{"formula": "In2Al3P5 (100)", "sg": "Imm2", "case": "8.0 Å film", "xc": "DFT-HSE06", "ionization energy [eV]": 6.09}
{"formula": "InGaAlSb3 (11-20)", "sg": "P3m1", "case": "8.9 Å film", "xc": "DFT-HSE06", "ionization energy [eV]": 5.08}